First-principles data

| compound | symmetry | system | theory | remark | result |
|---|---|---|---|---|---|
| SrYPt₂P₂ (112̄0) | P3̄m1 | 6.1-Å-thick slab | PET-OMAD-S (machine-learned potential) | - | surface energy 1.3 J/m² |
| NiV₂S₄ (001) | C2/m | 5.2-Å-thick slab | HSEsol | - | calculated band gap 0.0 eV |
| Fe₃GeTe₂ | P6₃/mmc | - | PBEsol+DMFT | - | largest lasting moment of a d shell in the paramagnet 1.852 μB; largest instantaneous moment of a d shell 2.366 μB |
| ordered GeSe₀.₅Te₀.₅ | Pmc2₁ | ultrathin sheet, 1 layer thick | GW (G0W0 from r2SCAN) | - | calculated band gap 1.6 eV |
| NbMo3As6 | Cm | - | PET-OMAD-S (machine-learned potential) | - | energy of formation -0.3 eV per atom |
| Ti₂VSi₂ | P4/mbm | - | PET-OMat-S (machine-learned potential) | - | energy of formation -0.7 eV per atom |
| Sc2Rh5B2Ge | P4/mbm | Zr substituting for Sc, 1 in 8 | PBEsol | - | substitution energy 0.4 eV |
| In₄GaAl₃N₈ | Cm | neutral indium vacancy defect (VIn) (site 4 of 4), supercell size: 32 atoms, reference: pure elements | r2SCAN | - | defect formation energy 5.8 eV |
| K₂HgTe₂ (001) | C2/m | 8.4-Å-thick slab | MS-PBEl | - | electron affinity 1.8 eV |
| TiVAs (100) | P4/nmm | 5.3-Å-thick slab | HSE06 | - | density of states within about 0.2 eV of the Fermi level 0.429 states/eV per atom |
| InSn (112̄0) | P6̄m2 | 14.6-Å-thick slab | PBEsol | doubtful: the cells may differ in a second way, such as a distortion that only some of them made, so their differences needn't come from the stated change | surface energy 0.5 J/m² |
| RbGeO6I | P312 | neutral Ge interstitial, 27-atom cell | LDA | - | calculated gap between filled and empty levels 1.047 eV |
| HfZrIr₂W₂ | Imm2 | - | LDA | - | volume 17 Å³ per atom |
| Cd₆S₄TeSe | C2 | - | PBEsol | doubtful: the cell and its end members may not have kept one structure | energy of mixing from Cd3S2Se and Cd3S2Te in the C2/c structure 2.621 meV/atom |
| ordered Cd₀.₅Zn₀.₅O (010) | Pna2₁ | 6.9-Å-thick slab | r2SCAN | - | surface energy 1.0 J/m² |
| Sc6InGa5 | Immm | neutral Sc vacancy (next to 6 Ga, 2 In and 6 Sc), 24-atom cell, from the pure elements | N12 | doubtful: it includes the strain energy of another functional's geometry | defect formation energy 1.3 eV |
| LaLuTa₂O₈ | P2 | tin dopant on a tantalum site (SnTa) (site 2 of 2), site fraction 1/4 | BLYP | - | net spin moment of the cell 1 μB; largest spin moment on one atom 0.295 μB |
| TaNb₂AlB₈ | P6/mmm | titanium dopant on a tantalum site (TiTa), site fraction 1/4 | r2SCAN+rVV10+SOC | - | density of states within about 0.4 eV of the Fermi level 0.238 states/eV per atom |
| Ta₂Nb₂MoP₅ | P6̄m2 | neutral native molybdenum interstitial (Moᵢ), 30-site supercell | HSE06 | - | density of states within about 0.4 eV of the Fermi level 0.326 states/eV per atom |
| TaZn₂Ga₄ | I4/mmm | - | r2SCAN | - | lattice constant a 5.536 Å; lattice constant c 7.634 Å |
| Ti₂RuNi₂Al₅ (110) | P4/mmm | 6.2-Å-thick slab | PBEsol | - | density of states within about 0.2 eV of the Fermi level 0.756 states/eV per atom |
| Cd₄Zn₄S₇Se | P3m1 | indium dopant on a zinc site (InZn) (site 3 of 4), site fraction 1/12 | PBEsol | - | substitution energy 1.3 eV |
| Na₂NiPbO₄ | P2/m | neutral interstitial hydrogen (Hᵢ), supercell size: 32 atoms, reference: pure elements | PBEsol | - | defect formation energy 0.1 eV |
| HgZn₂S₃ | R3 | neutral mercury vacancy defect (VHg) (site 1 of 2), 24-site supercell | r2SCAN | - | mean outward shift of the defect site's first shell of neighbours -0.163 Å; largest shift of a host atom 0.173 Å |
| Mg₃Ir₂CuIn₃ | P6̄2m | - | r2SCAN | - | energy of formation -0.2 eV per atom |
| HfPtAl | P6̄2c | nickel dopant on a platinum site (NiPt) (9-fold site), site fraction 1/12 | r2SCAN | - | density of states within about 0.4 eV of the Fermi level 0.363 states/eV per atom |
| In₄Ga₂P₃As₃ | Pm | silicon dopant on a gallium site (SiGa) (next to 1 As and 3 P), site fraction 1/4 | HSE06 | doubtful: it includes the strain energy of another functional's geometry | substitution energy 1.7 eV |
| Ba₂RhPdGa (100) | P4/nmm | 8.9-Å-thick slab | r2SCAN | - | work function 2.6 eV |
| Ga₆PSb₅ | Pm | - | r2SCAN+SOC | - | density of states within about 0.4 eV of the Fermi level 0.029 states/eV per atom |
| PtBr2I2 | P-1 | Rh substituting for Pt, 1 in 6 | rVV10 | - | lattice constant a 6.915 Å; lattice constant b 7.003 Å; lattice constant c 7.012 Å; mean distance from the doped site to its 6 nearest neighbours 2.651 Å; change in volume per atom -1.519 % |
| Zr5AgIn4 | P4/mmm | (101) surface, 9.2 Å film | optB88-vdW | doubtful: it includes the strain energy of another functional's geometry | surface energy 1.7 J/m² |
| La2NbO5 | I4/m | Ta substituting for Nb, 1 in 4 | r2SCAN0 | - | calculated widest gap near the Fermi level 3.610 eV; calculated gap between filled and empty levels 3.610 eV |